Computed values

1. O-doped InAlP2 (P4̅m2), 6.25% O_P, 1.4×10²¹ cm⁻³, periodically doped ordered alloy, neutral impurities, r2SCAN cell parameters from before doping, excluding SOC: TASK on r2SCAN geometries (remark: not checked against measurements) theoretical mean energy of the lowest minority-spin impurity band in the gap (above the valence band edge) 1.79 eV, theoretical bottom of the lowest minority-spin impurity band in the gap (above the valence band edge) 1.47 eV, theoretical top of the lowest minority-spin impurity band in the gap (above the valence band edge) 1.88 eV, filling of the lowest minority-spin impurity band in the gap 0.0 %, share on O of the lowest minority-spin impurity band in the gap 8 %, share on O's neighbors of the lowest minority-spin impurity band in the gap 46 %
2. hexagonal SiC (4H, P6₃mc) containing 7.6×10²⁰ Be atoms/cm³ in place of 1.56% of the Si atoms, charge-neutral periodic doping, hexagonal site bonded to 4 carbon atoms, cell fixed to the undoped r2SCAN lattice, dopant site symmetry 3m, no spin-orbit interaction: HSE06 on r2SCAN geometries (remark: not checked against measurements; another form is close in energy, and other methods may prefer it; its carriers are neither clearly free nor bound; the valence band edge is ill-defined) theoretical mean energy of the lowest minority-spin impurity band in the gap (above the valence band edge) 0.34 eV, theoretical bottom of the lowest minority-spin impurity band in the gap (above the valence band edge) 0.22 eV, theoretical top of the lowest minority-spin impurity band in the gap (above the valence band edge) 0.72 eV, filling of the lowest minority-spin impurity band in the gap 1.0 %, share on Be of the lowest minority-spin impurity band in the gap 10 %, share on Be's neighbors of the lowest minority-spin impurity band in the gap 42 %
3. 4H polytype of SiC (P6₃mc) with beryllium substituted for 6.25% of its carbon atoms (3.0×10²¹ dopants per cm³), periodic supercell, dopant charge state q = 0, k site next to 4 Si, undoped r2SCAN cell parameters, site point group 3m, SOC not included: TASK on r2SCAN geometries (remark: not checked against measurements; another form is close in energy, and other methods may prefer it; the valence band edge is ill-defined) theoretical mean energy of the lowest minority-spin impurity band in the gap (above the valence band edge) 0.24 eV, theoretical bottom of the lowest minority-spin impurity band in the gap (above the valence band edge) -0.63 eV, theoretical top of the lowest minority-spin impurity band in the gap (above the valence band edge) 1.00 eV, filling of the lowest minority-spin impurity band in the gap 100 %, share on Be of the lowest minority-spin impurity band in the gap 25 %, share on Be's neighbors of the lowest minority-spin impurity band in the gap 34 %
4. AlN (P63mc) with C on 1.39% of the Al sites (6.7×10²⁰ cm⁻³), periodic array of neutral dopants, at the undoped r2SCAN lattice, site symmetry m, no spin-orbit coupling: LAK on r2SCAN geometries (remark: not checked against measurements; another form is close in energy, and other methods may prefer it) theoretical mean energy of the lowest minority-spin impurity band in the gap (above the valence band edge) 1.05 eV, theoretical bottom of the lowest minority-spin impurity band in the gap (above the valence band edge) 1.04 eV, theoretical top of the lowest minority-spin impurity band in the gap (above the valence band edge) 1.06 eV, filling of the lowest minority-spin impurity band in the gap 100 %, share on C of the lowest minority-spin impurity band in the gap 0.0 %, share on C's neighbors of the lowest minority-spin impurity band in the gap 69 %
5. 4H polytype of SiC (P6₃mc) with cadmium substituted for 2.78% of its silicon atoms (1.3×10²¹ dopants per cm³), charge-neutral periodic doping, hexagonal site bonded to 4 carbon atoms, cell fixed to the undoped r2SCAN lattice, dopant site symmetry 3m, no spin-orbit interaction: HSE06 on r2SCAN geometries (remark: not checked against measurements; another form is close in energy, and other methods may prefer it; the valence band edge is ill-defined) theoretical mean energy of the lowest minority-spin impurity band in the gap (above the valence band edge) 0.27 eV, theoretical bottom of the lowest minority-spin impurity band in the gap (above the valence band edge) 0.14 eV, theoretical top of the lowest minority-spin impurity band in the gap (above the valence band edge) 0.64 eV, filling of the lowest minority-spin impurity band in the gap 99 %, share on Cd of the lowest minority-spin impurity band in the gap 21 %, share on Cd's neighbors of the lowest minority-spin impurity band in the gap 40 %
6. germanium-doped AlP (F-43m) with a dopant concentration of 3.8×10²⁰ atoms/cm³ (1.56% of the phosphorus replaced), ordered neutral dopants, r2SCAN lattice parameters of the pristine host, site symmetry 3m, spin-orbit coupling neglected: r2SCAN (remark: not checked against measurements; another form is close in energy, and other methods may prefer it; the valence band edge is ill-defined) theoretical mean energy of the lowest minority-spin impurity band in the gap (above the valence band edge) 0.20 eV, theoretical bottom of the lowest minority-spin impurity band in the gap (above the valence band edge) 0.10 eV, theoretical top of the lowest minority-spin impurity band in the gap (above the valence band edge) 0.28 eV, filling of the lowest minority-spin impurity band in the gap 100 %, share on Ge of the lowest minority-spin impurity band in the gap 26 %, share on Ge's neighbors of the lowest minority-spin impurity band in the gap 13 %